Simulation summary

* HfZrO4 (Cmmm), +1.6% axial strain along [001] at fixed cross-section: GGA-PBEsol lowest ω_opt(Γ) (< 0 if imaginary) 105.2 cm⁻¹, average ε∞ 4.960, n_avg (long-wavelength limit, mean over directions) 2.227
* PtNiAl3 (P3m1): MACE-MPA-0 (machine-learned potential) lowest ω_opt(Γ) (< 0 if imaginary) 131.2 cm⁻¹
* hexagonal K3Sb, (0001) in-plane biaxial strain of +2%: DFT-LDA lowest ω_opt(Γ) (< 0 if imaginary) 36.32 cm⁻¹
* half-Heusler YNiBi, (001) biaxial strain, ε∥ = +3%, ε⊥ = 0: revPBE lowest ω_opt(Γ) (< 0 if imaginary) 128.9 cm⁻¹
* Hf3TiO8 (I-42m), lattice parameters set to Hf3ZrO8 values: GGA-PBE lowest ω_opt(Γ) (< 0 if imaginary) 41.48 cm⁻¹
* fluorite-type ScH2 (Fm-3m), +3% biaxial strain in the (001) plane: r²SCAN lowest ω_opt(Γ) (< 0 if imaginary) 937.0 cm⁻¹
* BaSiF6 (P2/m): PET-MAD-S 1.6 (machine-learned potential) lowest ω_opt(Γ) (< 0 if imaginary) -507.8 cm⁻¹
* InTe (Fm-3m), -1% uniaxial strain along [001]: PET-OMat-S (machine-learned potential) lowest ω_opt(Γ) (< 0 if imaginary) 62.12 cm⁻¹
* trigonal Te (P3121), +1.5% biaxial strain in the (10-10) plane, other dimensions held: GGA-PBE lowest ω_opt(Γ) (< 0 if imaginary) 77.91 cm⁻¹
* BaZnOS (Cmcm): r²SCAN lowest ω_opt(Γ) (< 0 if imaginary) 69.37 cm⁻¹, average ε∞ 4.753, n_avg (long-wavelength limit, mean over directions) 2.180
* PdMoS4 (Imma): PET-MAD-S 1.6 (machine-learned potential) lowest ω_opt(Γ) (< 0 if imaginary) -200.4 cm⁻¹
* Mo3TaCo12 (R-3m): EAM (force field) lowest ω_opt(Γ) (< 0 if imaginary) -48.26 cm⁻¹